Calculated properties

| Formula | Space group | System | Functional | Remark | Result |
|---|---|---|---|---|---|
| K/ZnS(001) interface | - | - | r²SCAN with HSE06 band edges | this method failed a lab check: a barrier's change between two contacts on one III–V crystal; this method failed a lab check: a barrier's change between two nitrides or other such compounds on Si or Ge | n-type barrier height 0.172 eV; p-type barrier height 3.19 eV |
| rhombohedral ZnPdF6(0001)/rhombohedral InF3(0001) stack | - | - | r²SCAN+rVV10 | - | ideal work of separation (W_sep) 1.20 J/m^2; minimum distance across the interface d_min 1.94 Å; interfacial dipole 0.849 eV |
| cubic CaF2(111)/trigonal ZrSe2(0001) stack | - | - | r²SCAN+rVV10 | - | ideal work of separation (W_sep) 0.293 J/m^2; minimum distance across the interface d_min 3.37 Å; interfacial dipole 0.401 eV |
| TiMo7 | P4/mmm | (112) surface | r2SCAN meta-GGA | - | surface energy per unit area 2.97 J/m^2 |